Simulation summary

- Te-doped AlN (P63mc, 6.25% of N sites substituted, 3.0×10²¹ cm⁻³), periodic neutral impurities, r2SCAN lattice of the undoped host, spin-orbit coupling neglected: LAK on r2SCAN geometries (remark: not checked against measurements; the structure may be peculiar to so small a cell) calculated mean energy of the third-lowest minority-spin impurity band in the gap (above the valence band edge) 4.45 eV, calculated bottom of the third-lowest minority-spin impurity band in the gap (above the valence band edge) 3.85 eV, calculated top of the third-lowest minority-spin impurity band in the gap (above the valence band edge) 4.73 eV, filling of the third-lowest minority-spin impurity band in the gap 0.0 %, share on Te of the third-lowest minority-spin impurity band in the gap 1 %, share on Te's neighbors of the third-lowest minority-spin impurity band in the gap 43 %